Formula	Symmetry	Method	Result
Ag2 Hf1 Rh4 Si1	P4/mmm, tetragonal	HSE06	elastic stiffness constant C44 57.15 GPa; polycrystalline Poisson's ratio ν (Hill average) 0.386; longitudinal wave velocity of the polycrystalline aggregate 4.832 km/s; polycrystalline shear wave velocity 2.083 km/s; elastic-constant Debye temperature TD 284.8 K
Ag3TiF7	R3m	HSE06	calculated direct band gap 3.441 eV; median energy of optical transitions 9.718 eV